Q: What does DFT (LDA) give for F2KO8RbSe2 (P1, #1) (remark: doubtful: it includes the strain energy of another functional's geometry)?
A: The formation energy referenced to the P-1 phases of RbSeO4F and KSeO4F is 2.197 meV atom⁻¹.